First-principles data

r2SCAN+rVV10//rev-vdW-DF2 run on layer of surface-bound OH on a (110) slab of tetragonal MoSi₂ terminated by both Mo and Si atoms, in-plane cell area 1.25 nm² (remark: not checked against measurements) finished: E_form per adsorbate (mean, 0.8 nm⁻², reference states H₂O(g), H₂(g)) = -0.91 eV, E_form per adsorbate (mean, 2.4 nm⁻², reference states H₂O(g), H₂(g)) = -0.80 eV, E_form per adsorbate (mean, 5.6 nm⁻², reference states H₂O(g), H₂(g)) = -0.81 eV
r2SCAN ΔSCF on HSE06 geometries run on amorphous ZrO2 on amorphous Al2O3, O atom (bonded to 2 Al at 1.84 to 1.92 Å and 1 Zr at 2.10 Å; 2.2 Å from the defect's centre; 0.4 Å into the amorphous Al2O3 from the interface) at an O vacancy (charge +2; 0.6 Å into the amorphous ZrO2 from the interface) in a stack (remark: atoms' shifts narrowly missed their lab check; one small model of the interface; includes a wider rearrangement of the stack; includes this model's interface dipole) finished: O 1s binding energy shift relative to the average inside the defect-free amorphous ZrO₂ = 2.13 eV
r2SCAN-D4//PBE0-D3(BJ) run on gas-phase reaction HfCp2Cl2 + NH3 → HfCp2Cl(NH2) + HCl (remark: not checked against measurements) finished: reaction enthalpy change, ΔH_rxn (298 K) = 90.9 kJ/mol
rev-vdW-DF2 run on Mn_W in free-standing monolayer 2H-WS₂ finished: favored charge state with the Fermi energy at the gap centre = 0.00 e
r2SCAN + Landauer transport run on Si at the Σ11 (113)[11̄0] symmetric tilt grain boundary in fcc Ir, on Ir sites, solute coverage 8.16 atoms/nm² (remark: this method missed its lab check on pure metals' clean boundaries; the solute changed the boundary's structure; may not be converged) finished: increase in resistance-area product over the clean boundary = 0.449 fΩ m², specific resistance (resistance × area) = 0.733 fΩ m², average probability of electron reflection = 59.9 %, areal Landauer conductance = 0.8172 ×10¹⁵ S/m²
HISS run on peroxide state of self-trapped holes (charge +2) in amorphous Ga-Zn oxide with cation ratio Ga:Zn = 5:1, on atoms within a few Å of an O site at the top of the valence band, originally bonded to Ga at 1.90 Å, Ga at 1.90 Å, Zn at 2.07 Å, Ga at 2.29 Å, Fermi level at the conduction band minimum, against the perfect film (remark: a learned potential made the glass; not checked against measurements, and a related check on crystals missed; one site in one model) finished: energy of formation for charge state +2 = 5.68 eV
rev-vdW-DF2 run on SiFI adsorbed on Si-terminated t-WSi₂(112) (remark: this method missed its lab check) finished: formation energy relative to HF(g), SiH₄(g), HI(g) and H₂(g) = -2.71 eV
rev-vdW-DF2 run on *H₂O + *I → *HI + *OH on Ni(111) finished: O-H separation at the saddle point for the dissociating bond = 2.01 Å, r(H···I) of the newly forming bond in the transition structure = 1.69 Å, imaginary frequency of the transition state (magnitude, rigid slab) = 167 cm^-1, q_ads(TS), net Bader charge = -0.36 e, zero-point energy correction to the forward activation energy = -0.15 eV
optB88-vdW//rev-vdW-DF2 run on Hdmpd adsorbed on Ru(10-15), Hdmpd: 2,4-dimethyl-1,3-pentadiene (remark: the same calculation in rev-vdW-DF2 missed its lab check) finished: adsorption energy, with more negative values meaning stronger binding = -3.18 eV, formation energy with CH₄(g) and H₂(g) as reference states = 3.17 eV
HSE06-D3(BJ)//r2SCAN+rVV10 run on (100) silicon with a 2×1 dimer reconstruction and every dimer atom singly Cl-terminated, etch step (*Si)2(*SiCl)Si• + NF3(g) → (*Si)2(*SiCl)SiF + NF2(g) (the dangling bond taking F from NF3), simulation cell of 1.18 nm² (remark: its k-points omit Γ, so the gap may be too wide) finished: E_LUMO − E_vac of the slab (after the step, any gaseous product desorbed) = -4.66 eV
DD-r2SCAN run on β-N₄Si₃ (P6₃/m), Ge_Si defect, spin-polarized, total moment 0 μB at charge state 0 and 1 μB at charge state -1 (remark: one charge is never the lowest (negative U); from an extrapolated curve; such values missed their lab check) finished: energy released on relaxing charge state -1 from the equilibrium geometry of charge state 0 to its own = 1.51 eV, SHR in charge state -1, from the geometry of charge state 0 = 32
B2GP-PLYP-D3(BJ)//ωB97X-D3(BJ) run on the gas-phase dissociative electron attachment e⁻ + GaCl2(SMe) → GaCl2 + SMe⁻ (remark: not checked against measurements) finished: thermodynamic threshold (T = 0 K) = 1.56 eV
ωB97M-V//PBE0-D3(BJ) run on gas-phase reaction SrEt2 → SrHEt + C2H4 (remark: not checked against measurements; the saddle lies below the separated products) finished: enthalpy of activation at 298 K (one step) = 76.0 kJ/mol, one-step free-energy barrier, ΔG‡, at T = 298 K and p = 1 bar = 79 kJ/mol, one-step free-energy barrier, ΔG‡, at T = 500 K and p = 1 bar = 80 kJ/mol, one-step free-energy barrier, ΔG‡, at T = 700 K and p = 1 bar = 81 kJ/mol
ωB97M-V//ωB97X-D3(BJ) run on the gas-phase dissociation Ru(dmpd)⁺ → Ru⁺ + dmpd, dmpd: 2,4-dimethylpentadienyl (remark: not checked against measurements; unsure, as CCSD(T) disagrees; an atom's spin-orbit lowering may be too small) finished: dissociation energy at 0 K = 4.33 eV
RPBE ΔSCF on r2SCAN+rVV10 geometries run on bare TiN(100) surface, surface Ti atom (bonded to 5 N, and to N of the adsorbate; 0.1 Å below the adsorbate-free surface's top heavy atom) beside intact adsorbed NMe3, coverage 0.86 × 10¹⁴ cm⁻² (remark: its lab check passed, but had no case like this; its calibration, in a metal, may not carry over) finished: Fermi-referenced Ti 2p3/2 XPS binding energy calibrated to a single measured peak = 454.90 eV
LAK on r2SCAN geometries run on reduced-density amorphous InGaZnO₄ (ρ = 4.75 g cm⁻³), O atom (bonded to 2 In and 1 Zn; 2.77 Å from the defect) at an O vacancy holding two H (charge 0; as two H on metals; the missing O was bonded to 2 In and 1 Ga; nearest metals Ga at 1.7 Å, In at 2.0 Å, In at 2.4 Å, Ga at 3.3 Å and Zn at 3.8 Å) (remark: such values missed their lab check; a learned potential made the glass) finished: ¹⁷O C_Q = 4.36 MHz